ordered Cd₀.₂Hg₀.₄Zn₀.₄Se (No. 22), selenium-site arsenic (next to 2 Hg and 2 Zn), on 1 of 15 sublattice sites | DFT-r2SCAN | lattice parameter a: 5.900 Å | lattice parameter b: 5.894 Å | c-axis length: 30.40 Å | average of the 4 shortest interatomic distances from the doping site: 2.484 Å | relative variation of the volume per atom: -0.304 %
Fe₂PdNi₆ (No. 12) | DFT-PBEsol | lattice parameter a: 7.920 Å | lattice parameter b: 3.535 Å | c-axis length: 7.520 Å | D_calc: 9.474 g/cm3 | nearest-neighbor distance averaged over all atoms: 2.448 Å | interaxial angle β in the conventional cell: 108.3 °
TaNb₂Ge₂ (No. 127) | DFT-r2SCAN | lattice parameter a: 6.835 Å | c-axis length: 3.558 Å
Au2AgSn (P4/mmm), Pt substituting for Ag, 1 in 8 | DFT-r2SCAN | lattice parameter a: 3.652 Å | c-axis length: 5.753 Å | average of the 10 shortest interatomic distances from the doping site: 2.900 Å | relative variation of the volume per atom: -0.602 %
purple plague (AuAl2) (Fm-3m), Re substituting for Au, 1 in 16 | DFT-r2SCAN | lattice parameter a: 6.015 Å | average of the 8 shortest interatomic distances from the doping site: 2.524 Å | relative variation of the volume per atom: 0.222 %
ordered SrPt₂Ga₀.₅Al₁.₅ (No. 21) | DFT-PBEsol | lattice parameter a: 6.215 Å | lattice parameter b: 6.240 Å | c-axis length: 10.01 Å
Sc₂SnN (No. 194) | DFT-r2SCAN | lattice parameter a: 3.295 Å | c-axis length: 14.41 Å | D_calc: 5.457 g/cm3 | nearest-neighbor distance averaged over all atoms: 2.449 Å | shortest interatomic distance d_min: 2.239 Å
Ba₈Sb₅Te (No. 82) | DFT-r2SCAN | lattice parameter a: 10.52 Å | c-axis length: 10.52 Å